Cs2NaScH6 (Fm-3m) was studied in WC, where its lowest optical phonon at the zone centre (negative if imaginary) equals 71.34 cm⁻¹.
Within EAM (force field), AlMoTiW (F-43m) is found to have a lowest optical phonon at the zone centre (negative if imaginary) of 155.4 cm⁻¹.
CTiV2 (Cmcm) was studied in SevenNet-0 (machine-learned potential), where its lowest optical phonon at the zone centre (negative if imaginary) equals 138.2 cm⁻¹.
ClK2N2 (C2/m) was studied in PBEsol, where its lowest optical phonon at the zone centre (negative if imaginary) equals 101.2 cm⁻¹.
Within PET-OMAD-S (machine-learned potential), AuBaGa2Mg (Imm2) is found to have a lowest optical phonon at the zone centre (negative if imaginary) of 65.84 cm⁻¹.
TiNb3C3 (R3m) was studied in PBEsol, where its lowest optical phonon at the zone centre (negative if imaginary) equals 76.21 cm⁻¹.
Within PBEsol, La2NiO6Ti (R-3) (remark: not the ground state) is found to have a lowest optical phonon at the zone centre (negative if imaginary) of -25.50 cm⁻¹.
AgLaMgSi2 (I-4m2) was studied in PBEsol, where its lowest optical phonon at the zone centre (negative if imaginary) equals 96.13 cm⁻¹.